First-principles data

r2SCAN meta-GGA predicts that Ti39Al30W25Ta6 glass (at.%) (remark: a learned potential made the glass; some cells are partly ordered; this method failed its lab check) has a total thermal conductivity κ_tot at 100 K of 1.65 W m⁻¹ K⁻¹, a total thermal conductivity κ_tot at 150 K of 2.37 W m⁻¹ K⁻¹, a total thermal conductivity κ_tot at 200 K of 3.06 W m⁻¹ K⁻¹, a total thermal conductivity κ_tot at 250 K of 3.73 W m⁻¹ K⁻¹, a total thermal conductivity κ_tot at 400 K of 5.74 W m⁻¹ K⁻¹ and a total thermal conductivity κ_tot at 500 K of 7.07 W m⁻¹ K⁻¹.